Calculated properties

DFT (r2SCAN) run on Fe3CoNi, (11-20)-oriented film, about 7 Å thick, with aluminum in place of the outermost iron finished: density of states within about 0.2 eV of the Fermi energy = 0.680 states/eV per atom, spin polarization P close to the Fermi level = -53.43 %, maximum spin magnetic moment on a single atom = 2.928 μ_B
MS-B86bl run on Y2Pd2In(100) (P4/mbm), 3.8 Å thick layer (remark: doubtful) finished: density of states within about 0.2 eV of the Fermi energy = 0.723 states/eV per atom
DFT (PBEsol) run on NaO3(010) (Imm2), 16.2 Å thick layer finished: density of states within about 0.2 eV of the Fermi energy = 0.365 states/eV per atom
DFT (r2SCAN) run on MgCoZn12(100) (C2/m), 10.4 Å thick layer finished: density of states within about 0.2 eV of the Fermi energy = 0.281 states/eV per atom
DFT (PBEsol) run on Hf4TaN4(001) (I4/m), 6.8 Å thick layer finished: density of states within about 0.2 eV of the Fermi energy = 0.475 states/eV per atom
hybrid DFT (HSE06) run on Pd3Te2(0001) (R32), 10.6 Å thick layer finished: density of states within about 0.2 eV of the Fermi energy = 0.539 states/eV per atom
DFT (r2SCAN) run on ThCuPO (P4/nmm) finished: density of states within about 0.2 eV of the Fermi energy = 0.036 states/eV per atom
GAM run on TiNbRu2 (P4/mmm), (110) surface, 4.3 Å film (remark: doubtful) finished: density of states within about 0.2 eV of the Fermi energy = 0.885 states/eV per atom
hybrid DFT (HSE06) run on TiV4Cr(010) (C2/m), 6.2 Å thick layer finished: density of states within about 0.2 eV of the Fermi energy = 0.863 states/eV per atom
DFT (LDA) run on PdNiCu2 (R-3m), (11-20) surface, 7.8 Å film finished: density of states within about 0.2 eV of the Fermi energy = 1.018 states/eV per atom, spin polarization P close to the Fermi level = -38.45 %, maximum spin magnetic moment on a single atom = 0.466 μ_B
DFT (PBEsol) run on La4GeSb, (001) film, about 9 Å thick (on the ordered crystal's own axes), with P for the outermost Sb (remark: doubtful) finished: density of states within about 0.2 eV of the Fermi energy = 1.605 states/eV per atom
r2SCAN+rVV10 run on Ti3Ni2Si4 (C2/m), (001) surface, 13.6 Å film finished: density of states within about 0.2 eV of the Fermi energy = 0.554 states/eV per atom
DFT (PBEsol) run on TaAu5, (10-10)-oriented film, thickness ≈ 13 Å, indexed as {11-20} in the underlying hexagonal cell, Pd substituted for the outermost Au finished: density of states within about 0.2 eV of the Fermi energy = 0.511 states/eV per atom
DFT (r2SCAN) run on SrPdGa2 (R-3m) finished: density of states within about 0.2 eV of the Fermi energy = 0.749 states/eV per atom, ⟨vF⟩ = 4.782 10⁵ m/s
r2SCAN+SOC run on Ba2Sr6Ca (C2/m), (110) surface, 10.8 Å film finished: density of states within about 0.2 eV of the Fermi energy = 1.466 states/eV per atom
MVS run on TaCoNi(100) (I4mm), 4.7 Å thick layer (remark: doubtful) finished: density of states within about 0.2 eV of the Fermi energy = 0.823 states/eV per atom, spin polarization P close to the Fermi level = -36.97 %, maximum spin magnetic moment on a single atom = 1.652 μ_B
hybrid DFT (HSE06) run on TiTaSn, (001)-oriented film, with a thickness of about 7 Å finished: density of states within about 0.2 eV of the Fermi energy = 0.520 states/eV per atom
DFT (PBEsol) run on NbVSi(001) (Pnma), 3.9 Å thick layer finished: density of states within about 0.2 eV of the Fermi energy = 0.886 states/eV per atom
BLYP run on NbNiAs (Pnma), (001) surface, 14.4 Å film finished: density of states within about 0.2 eV of the Fermi energy = 0.554 states/eV per atom
rVV10 run on HfZrVS6 (R3) finished: density of states within about 0.2 eV of the Fermi energy = 0.546 states/eV per atom, spin polarization P close to the Fermi level = 97.14 %, GH = 23.86 GPa, VRH Young's modulus = 59.77 GPa, single-crystal elastic constant C11 = 125.3 GPa, single-crystal elastic constant C12 = 26.46 GPa
HISS run on ZrAuIn (P6_3mc) finished: density of states within about 0.2 eV of the Fermi energy = 0.208 states/eV per atom
r2SCAN+rVV10 run on CoPt3(100) (I4/mmm), 5.7 Å thick layer finished: density of states within about 0.2 eV of the Fermi energy = 0.997 states/eV per atom, maximum spin magnetic moment on a single atom = 2.342 μ_B
hybrid DFT (HSE06) run on TiAgZnIn(110) (P4mm), 8.4 Å thick layer finished: density of states within about 0.2 eV of the Fermi energy = 0.450 states/eV per atom
HISS run on Ti3MoCo2 (P4/mmm) finished: density of states within about 0.2 eV of the Fermi energy = 0.567 states/eV per atom